{"formula": "B31 NiSi(100) surface", "case": "t_film = 5.1 Å", "xc": "DFT (PBEsol)", "WF [eV]": 4.9, "measured": "NiSi (Pnma): work function 4.7 eV"}